Computed values

According to LDA, the (100) surface of TiCoGe2 (P4/nmm) (7.4 Å film) has a vacuum work function of 4.59 eV.
At the PBEsol+SOC level, tetragonal PuMn2Si2(100) surface (I4/mmm) (3.8 Å thick film) (remark: doubtful) shows a vacuum work function of 3.84 eV.
At the WC level, cubic Pd2AuZn(110) surface (Fm-3m) (4.4 Å thick film) shows a vacuum work function of 5.04 eV.
At the PBEsol level, tetragonal TiW4(110) surface (I4/m) (10.0 Å thick film) shows a vacuum work function of 4.18 eV.
According to PBEsol, tetragonal Fe2Pt3Ni(101) surface (P4/mmm) (10.4 Å thick film) has a vacuum work function of 4.84 eV.
At the PBEsol level, the (100) surface of BaAg2GaGe (P4/nmm) (4.5 Å film) shows a vacuum work function of 3.09 eV.
At the r²SCAN+rVV10 level, tetragonal MgVCo2(110) surface (P4/mmm) (8.1 Å thick film) (remark: doubtful) shows a vacuum work function of 4.49 eV.
At the PBEsol level, orthorhombic AgSn5(100) surface (Cmmm) (7.5 Å thick film) shows a vacuum work function of 4.04 eV.
At the rev-vdW-DF2 level, a (10-10) thin film of CoSn (approximately 10 Å thick, with Si on the outermost Sn sites) shows a vacuum work function of 5.02 eV.
According to HSE06, tetragonal TiVAl2(100) surface (I4/mmm) (11.6 Å thick film) has a vacuum work function of 4.16 eV.
At the HSE06 level, the (100) surface of CoNi3 (Imm2) (7.3 Å film) (remark: doubtful: the run may have ended in a false, metastable or unconverged electronic or spin state) shows a vacuum work function of 4.20 eV.
At the PBEsol level, orthorhombic Rh6NiAl5(010) surface (Cmmm) (6.3 Å thick film) shows a vacuum work function of 4.91 eV.
At the HSE06 level, the (101) surface of TiNb2Si2 (P4/mbm) (9.2 Å film) shows a vacuum work function of 3.73 eV.
At the r²SCAN level, monoclinic Ta6Nb5(001) surface (C2/m) (6.2 Å thick film) shows a vacuum work function of 3.72 eV.
At the r²SCAN-L level, the (110) surface of MgSc2Zn (P4mm) (4.4 Å film) shows a vacuum work function of 3.24 eV.
According to MS-B86bl, orthorhombic Nb2CN(110) surface (Cmc2_1) (12.4 Å thick film) has a vacuum work function of 2.67 eV.